First-principles data

| Formula | Space group | Functional | Bulk modulus K [GPa] |
|---|---|---|---|
| WRhPd6 | P4/mmm | SevenNet-l3i5 (machine-learned potential) | 197 |
| RuFeCoGa | F-43m | MACE-MPA-0 (machine-learned potential) | 209 |